Simulation summary

[PET-MAD-S 1.6 (machine-learned potential)] Hf6AlSiC4 (P-6m2) (remark: without LO-TO splitting): top zone-centre optical mode = 611 cm^-1
[MACE-MPA-0 (machine-learned potential)] rhombohedral CsKH6SnO6 (R3, rhombohedral), +3% biaxial strain in the (0001) plane, other dimensions held: ΔE vs. the undeformed cell = 3.102 meV/atom, average in-plane normal stress (+ tensile, − compressive) = 1.193 GPa
[PBEsol] hexagonal Ta2VN3 (P-6, hexagonal): a = 5.085 Å, c-axis lattice parameter = 2.819 Å, ρ = 11.97 g/cm^3, ⟨dNN⟩ = 2.046 Å
[optB88-vdW] hexagonal W2TaReS8 (P-6m2, hexagonal), +2% uniaxial strain along [11-20]: electronic density of states near the Fermi level (within about 0.4 eV) = 0.366 states/eV per atom, maximum local spin moment = 0.001 μ_B